Calculated properties

GGA-PBEsol predicts that a (001)-oriented surface of Au₂Ag₃In₂ (C2/m) (13.1 Å film) has an E_vac − EF of 4.20 eV.